Crystal	Case	Method	Remark	⁶⁹Ga isotropic hyperfine coupling [MHz]	⁶⁹Ga anisotropic hyperfine parameter b (A∥ = a + 2b) [MHz]
GaN	Fe-O pair (Fe(Ga)–O(N)), charge +1, spin 5/2, about Cs symmetry, nucleus: Ga with 4 N at 1.94 to 1.96 Å, 3.18 Å from the atom with the most spin, mean of 2 alike	PBEsol on HSE06 geometries	the isotropic part lacks core polarization	10.2	1.48